Compound & Symmetry & Functional & Formation energy [eV per atom] \\
\hline
cesium nickel tungsten oxide Cs₂Ni₂W₃O₁₂ & P2₁3, No. 198 & r2SCAN & -2.12 \\
rubidium tin telluride Rb₂SnTe₄ & Pnma, No. 62 & r2SCAN & -0.73 \\